Computed values

MoW2TaS8 (P3m1, No. 156), neutral S antisite on the W site (site 2 of 2), 36-atom cell, from the pure elements by optB88-vdW (remark: doubtful: it includes the strain energy of another functional's geometry) → E_form 5.74 eV
LaOs2Si2 (I4/mmm), (100) surface, 6.3 Å film by DFT-r2SCAN → density of states N(E) averaged over approximately EF ± 0.2 eV 0.739 states/eV per atom
ordered Sn0.375Si0.125Ge0.5 (Cm, No. 8), neutral Sn antisite on the Si site, under -0.5% of biaxial strain in the (11-20) plane (on the ordered crystal's own axes), 32-atom cell, from the pure elements by SevenNet-0 (machine-learned potential) → E_form -0.07 eV
Mo2WTa (Fm-3m, No. 225), (1 1 0) facet, 4.5 Å film by DFT-PBEsol → density of states N(E) averaged over approximately EF ± 0.2 eV 0.974 states/eV per atom